Crystal & Space group & System & Functional & Distance between B and its nearest neighbor Zn in the -1 charge state [Å] & Displacement of B from the lattice site in charge state -1 [Å] & Distance between B and its nearest neighbor Zn in the -2 charge state [Å] & Displacement of B from the lattice site in charge state -2 [Å] \\
\hline
ordered ZnSe0.25S0.75 & P-43m & B_Se center, chemically ordered alloy & DD-RSH-CAM & 2.11 & 0.00 & 2.04 & 0.00 \\